1. Ba3CrN3 [Cmcm, No. 63]: MS-B86bl (remark: doubtful: it includes the strain energy of another functional's geometry) formation energy from the elements -0.6 eV per atom
2. Ag2Nb [Immm, No. 71]: vdW-DF2 formation energy from the elements 0.3 eV per atom
3. ZrScGa4 [P6/mmm]: LAK (remark: doubtful: it includes the strain energy of another functional's geometry) formation energy from the elements -0.5 eV per atom
4. As2NbSn2Ti [P4mm, No. 99]: TM (remark: doubtful: the cell isn't fully relaxed) formation energy from the elements -0.3 eV per atom
5. CuIn3 [P3m1, No. 156]: PET-MAD-S 1.6 (machine-learned potential) formation energy from the elements 0.1 eV per atom
6. Sn5HgSe6 [C2/m]: vdW-DF-cx (remark: doubtful: it includes the strain energy of another functional's geometry) formation energy from the elements -0.5 eV per atom
7. GdIn2 [P6/mmm, No. 191]: SCAN+rVV10 formation energy from the elements -0.6 eV per atom
8. C2Hf3O2Ti [P-3m1, No. 164]: r²SCAN formation energy from the elements -1.9 eV per atom